polar orthorhombic (Pca21) Hf0.5Zr0.5O2 with In on 3.12% of the cation sites and Ta on 3.12% of the cation sites (stress-free, one quasi-random Hf15Zr15InTaO64 cell) was studied in r²SCAN+rVV10, where its In effective coordination number equals 6.6, its mean In bond length equals 2.198 Å, its Hf effective coordination number equals 6.8, its mean Hf bond length equals 2.132 Å, its Zr effective coordination number equals 6.7 and its mean Zr bond length equals 2.144 Å. Within DLPNO-CCSD(T)/CBS//B3LYP-D4 plus ωB97M-V/SMD solvation, the aqueous cleavage of the Si-B bond of SiH2(OH)-BH3⁻ (a cluster model of boron-doped silicon) by HF2⁻ (1 M etchant, +3 explicit H2O, direct reaction, no adduct formed) (remark: this method missed its lab check; the change with temperature is unreliable; continuum solvation is poor at so high a charge) is found to have a log₁₀(k<sub>TST</sub>/s⁻¹) per bond (80 °C, [etchant] = 1 M) of -6.7. the gas-phase reaction Si3H8 → SiH2(SiH3) + SiH3 was studied in ωB97M(2)//PBE0-D3(BJ), where its ΔH<sub>diss</sub>(298 K) of the bond equals 315.4 kJ mol⁻¹. An I atom (in H2HfI2N; bonded to Hf; one of 2 alike) of the adsorbed product of the step O-HfI3* + NH3 → O-HfI2(NH2)* + HI (earlier: HfI4 binds at O-H and loses I as HI) on SiO<sub>2</sub>(101) (α-cristobalite, single SiOH: 4.9 nm⁻²) (coverage 0.61 × 10¹⁴ cm⁻²) was studied in HSE06 ΔSCF on r²SCAN+rVV10 geometries (remark: not checked against measurements; the product may have lower forms), where its I 3d5/2 CLS vs. Hf-bonded I in gas-phase HfI<sub>4</sub> equals -1.01 eV. Within optB88-vdW on rev-vdW-DF2 geometries, an ordered monolayer of the carboxylic acid C19H38O2 (R-COOH → RCOO* + ½ H2, R = octadecyl) on bare Cu(111) surface (areal density 5.21 nm⁻², 2-molecule supercell) (remark: this kind of calculation missed its lab check; such changes were mostly too negative; noisy by about 0.05 eV) is found to have a work function change upon coating of -0.99 eV. I abstraction from CuI* by Al(CH<sub>3</sub>CH(CH<sub>2</sub>)CH<sub>3</sub>)2* to produce Cu* and Al(CH<sub>3</sub>CH(CH<sub>2</sub>)CH<sub>3</sub>)2I* on the Al-terminated θ-CuAl<sub>2</sub>(001) slab was studied in r²SCAN+rVV10//rev-vdW-DF2 (remark: this method puts whole depositions too far uphill; the surface itself rearranges), where its reaction energy at infinite separation of the adsorbed species equals -0.13 eV. Within HSE06 + one-dimensional multiphonon theory, Ir on Ga's site in CuAu-I ordered InGaAs2 (space group P-4m2) (net spin 1 μB at charge +1 and 2 μB at charge 0) (remark: the spin is unsure; from an extrapolated curve; such values missed their lab check badly, and real capture can be far faster) is found to have a direct NMP hole capture cross section, 300 K, charge state 0 of 1.7e-15 cm², a direct NMP hole capture cross section, 150 K, charge state 0 of 2.3e-16 cm², a direct NMP hole capture cross section, 450 K, charge state 0 of 4e-15 cm², a hole capture coefficient C<sub>p</sub> at 300 K by direct multiphonon capture, initial charge state 0 of 3e-08 cm³/s and an activation energy of the hole capture cross section near 300 K for charge state 0 of 0.06 eV. N(CH<sub>3</sub>)<sub>2</sub>(ads) on CoAl(110) with Al/Co termination was studied in optB88-vdW//rev-vdW-DF2 (remark: the same calculation in rev-vdW-DF2 missed its lab check), where its formation energy (gas-phase references: CH<sub>4</sub>, NH<sub>3</sub>, H<sub>2</sub>) equals 1.16 eV.